Q: What does ωB97X-D3(BJ) give for gaseous SnMe3(SiCl3)⁺ (doublet, cation of: trimethyl(trichlorosilyl)tin)?
A: The Sn-C distance (center to ligand) is 2.110 Å, the Sn-Si distance is 2.809 Å, the C-Sn-C angle is 119 degrees and the C-Sn-Si angle is 97 degrees.

Q: What does DFT (r2SCAN) give for monoclinic (P21/c) HfO2 with Sc on 6.25% of the cation sites and compensating vacancies on 1.56% of the O sites (clamped to the polar phase's (001) plane at -1% biaxial strain, in its own lowest orientation, one quasi-random Hf30Sc2O63 cell) (remark: not checked against measurements)?
A: The shortest edge of the pseudocubic cell is 4.980 Å, the middle edge of the pseudocubic cell is 5.188 Å and the longest edge of the pseudocubic cell is 5.319 Å.

Task: estimate the hybrid DFT (HSE06) result for O vacancy close to the Ge(001)/Al2O3 interface (3.4 Å into the amorphous Al2O3 from interface 2, the lower (001) face of Ge against Al2O3, at a site bonded to 3 Al) (remark: one site in one model; shallow levels aren't counted; a nearby site is lower; a lower state of another sort isn't counted; includes a wider rearrangement of the stack; a lower structure may be missing).
Answer: stable charge across the gap of Ge 2 e

Q: What does r2SCAN ΔSCF on r2SCAN+rVV10 geometries give for a C atom (bonded to 2 H and 2 C) of intact adsorbed EtCOOH on HfO2 (amorphous, 6.7 surface OH per nm²) (coverage 0.84 per nm²) (remark: its lab check passed, but had no case like this; one small patch, and a learned potential made the glass)?
A: The core-level C 1s binding energy (from the vacuum level of the adsorbate-free surface, calibrated to one measured line) is 290.56 eV.

Q: What does r2SCAN with half a core hole give for an O atom (neighbours Zn at 1.98 Å (which has 4 O), In at 2.03 Å (4 O), In at 2.13 Å (6 O); 2.42 Å from the defect) at an O vacancy (charge +2; the missing O was bonded to 1 In, 1 Ga and 2 Zn; nearest metals Zn at 2.1 Å, Zn at 2.3 Å, In at 2.5 Å, Zn at 3.0 Å and Ga at 3.1 Å) in amorphous InGaZnO4 (cooled at 3 K/ps) (1 eV broadening, energy scale calibrated to ZnO's measured peak) (remark: such values missed their lab check; a learned potential made the glass; includes a lasting rearrangement of the glass)?
A: The onset of the O K-edge absorption (where the cross-section reaches 0.25 Mb) is 531.03 eV, the centroid of the O K-edge absorption (over 528 to 548 eV) is 538.10 eV, the peak energy of the O K-edge absorption (1st of 2 peaks) is 534.0 eV and the peak energy of the O K-edge absorption (2nd of 2 peaks) is 539.9 eV.

Task: estimate the rev-vdW-DF2 result for CCHCHCCHC adsorbed on Co(0001).
Answer: shortest bond from adsorbate C to surface Co 1.82 Å, longest C-C bond length within the adsorbate 1.45 Å and longest C-H bond length within the adsorbate 1.10 Å

Task: estimate the harmonic transition-state theory on rev-vdW-DF2 result for Al(CH3)2ClI* -> Al(CH3)2I* + Cl* on γ-TiAl(110) with Al termination (remark: this method missed its lab check on barriers; a lower path, on which other bonds change too, may exist; a reactant or product has no intact minimum; further bonds break past the saddle).
Answer: log10 of the forward rate constant in s⁻¹ (200 °C) 4.4, log10 of the forward rate constant in s⁻¹ (300 °C) 6.0 and log10 of the forward rate constant in s⁻¹ (400 °C) 7.1

Q: What does r2SCAN ΔSCF on r2SCAN+rVV10 geometries give for a C atom (in C8H25N4Zr; bonded to 3 H and N; one of 8 alike) of reacted Zr(NMe2)4 (turned into C8H25N4Zr (with H from the slab, on O)) on Si(100)-(2×1):H,OH with one of each on every dimer and all OH along the same edge of the row (coverage 0.85 per nm²) (remark: not checked against measurements; other products may be lower)?
A: The core-level C 1s binding-energy shift (relative to C bonded to 3 H and N in gaseous Zr(NMe2)4) is -0.82 eV, the initial-state part of the C 1s shift (relative to C bonded to 3 H and N in gaseous Zr(NMe2)4) is 0.43 eV and the final-state (screening) part of the C 1s shift (relative to C bonded to 3 H and N in gaseous Zr(NMe2)4) is -1.25 eV.

Task: estimate the DFT (PBEsol) result for tetragonal Nb3Be2 [No. 127] (remark: not checked against measurements).
Answer: ballistic conductance per area (across the (001) plane) 0.927 ×10¹⁵ S/m², ballistic conductance per area (across the (100) plane) 0.748 ×10¹⁵ S/m², ballistic conductance per area (across the (110) plane) 0.704 ×10¹⁵ S/m², ballistic conductance per area (across the (101) plane) 0.899 ×10¹⁵ S/m², ballistic conductance per area (across the (111) plane) 0.875 ×10¹⁵ S/m² and ballistic conductance per area (mean over all planes) 0.809 ×10¹⁵ S/m²

Q: What does PBEsol on HSE06 geometries give for Cl on C's site next to interstitial O in 4H-SiC [P63mc] (4H polytype, charge 0, spin 1/2, on the quasi-cubic site of C, about Cs symmetry, nucleus: Si with 4 C at 1.90 to 1.91 Å, 3.38 Å from the atom with the most spin)?
A: The net spin on the atom (in its Voronoi cell) is 0.016 electrons.

Q: What does rev-vdW-DF2//r2SCAN+rVV10 give for the reaction Mo(CO)6 → Mo(CO)5* + CO* at a full inhibitor layer of 2,2,6,6-tetramethyl-3,5-heptanedione (enol) (bound by Hthd → C11H19O2* + ½ H2; 1.3 per nm²), less one molecule per cell, on Mo(110) (clean surface) (1.54 nm² cell) (remark: not checked against measurements; from a constrained structure, not a true saddle)?
A: The transition-state energy (relative to the separated reactants) is -4.69 eV, the activation barrier (from the adsorbed state) is 0.05 eV and the shift of the transition-state energy by the inhibitor (inhibited less uninhibited surface, each at its best site) is -0.07 eV.

Task: estimate the RPBE + dilute-defect thermodynamics result for a Si interstitial in hexagonal Pd2Si [No. 189] (remark: not checked against measurements; the crystal distorts easily, so it may depend on the cell; a host atom left its site as it relaxed; may not be converged with the cell's size; may depend on the cell's size).
Answer: effective formation energy at low temperature (stoichiometric crystal) 0.67 eV

Q: What does transition-state theory on rev-vdW-DF2//r2SCAN+rVV10 give for the reaction Ru(PhEt)(Et-chd·H)* + H2 → RuH(PhEt)* + Et-chd·H2 on Cu2O(100) with 5.6 bridging OH per nm² (a model of copper's native oxide), carrying the product of O-H* + Ru(PhEt)(Et-chd) → O-Ru(PhEt)(Et-chd·H)* (1.43 nm² cell, gas at 10 Pa) (remark: not checked against measurements; a lower path may exist; a spin crossing wasn't calculated; an unconfirmed saddle; its electronic state is in doubt; the path was followed in a higher electronic state; the saddle may be that of another motion; with estimated vibrations)?
A: The log10 of the net rate per site in s⁻¹, ignoring competing reactions (150 °C) is -8.1, the log10 of the net rate per site in s⁻¹, ignoring competing reactions (250 °C) is -5.8, the log10 of the net rate per site in s⁻¹, ignoring competing reactions (350 °C) is -4.2 and the log10 of the net rate per site in s⁻¹, ignoring competing reactions (450 °C) is -3.1.

Task: estimate the RPBE-D3//r2SCAN+rVV10 result for GaEt3 adsorbed on Si0.5Ge0.5(100)-(2×1), with one Cl on each dimer atom (coverage 0.82 per nm², reacted: split into GaC4H10Cl (with Cl from the surface, on Cl) and C2H5 (on Ge), 1 Ga-C bond opened) (remark: not checked against measurements; one random arrangement of the alloy; other products may be lower).
Answer: reactive adsorption energy from the gas (negative if exothermic) -1.22 eV

Task: estimate the r2SCAN+rVV10 result for a fluorinated rutile SnO2 (110) facet (initially 4.7 bridging and 4.7 terminal F/nm²) at a surface uptake of 4.7 HF/nm² (1.29 nm² cell) (remark: a rebuilt layer, which a real surface needn't reach; from a provisional projection; sensitive to the slab's thickness).
Answer: mean H-O ICOHP (added H bonded to 1 O) -9.01 eV and mean H-O bond order ICOBI (added H bonded to 1 O) 0.70

Q: What does r2SCAN ΔSCF on r2SCAN+rVV10 geometries give for a C atom (in C6H18N3Si; bonded to 3 H and N; C-N 1.45 Å) of reacted SiH(NMe2)3 (split into C6H18N3Si (on Ru) and H (on Ru)) on bare Ru(0001) slab (coverage 0.99 per nm²) (remark: not checked against measurements; other products may be lower)?
A: The initial-state part of the C 1s shift (relative to C bonded to 3 H and N in gaseous SiH(NMe2)3, after adding the adsorbate-free surface's work function) is 1.18 eV.